Simulation summary

| Crystal | Symmetry | measured | Method | Total magnetic moment per atom [Bohr magnetons per atom] |
|---|---|---|---|---|
| Cs2PaU3O12 | R-3m | - | r²SCAN | 0.06 |
| ScCo2Sn | Fm-3m | saturation moment per atom = 0.255 μB (at 4.2 or 5 K) | r²SCAN | 0.00 |